Simulation summary

* α-osmium tetraphosphide [P21/c]: evGW0 from r2SCAN least direct gap by evGW0 1.51 eV; vs expt.: OsP4 (h, triclinic, P-1): band gap 0.6 eV (powder, 450 to 500 K, thermal gap, twice the resistivity activation energy, resistivity vs temperature)
* TlPb2Ta3O10 [P4/mmm]: evGW0 from r2SCAN least direct gap by evGW0 4.63 eV